1. amorphous SiO₂ with a surface OH density of 4.1 nm⁻², S atom (in a molecule with no bond to the surface; bonded to H and C; accepting 2 H bonds from O) of intact adsorbed BuSH, coverage = 0.69/nm2: r2SCAN on r2SCAN+rVV10 geometries (remark: one small patch, and a learned potential made the glass; the surface is metastable, as it has a lower form) ground-state Bader charge of S -0.04 e, S Bader charge (core-hole state, incl. hole charge) -0.05 e, number of electrons gained by the adsorbate on core-hole formation from Bader analysis, which overestimates the charge transfer 0.11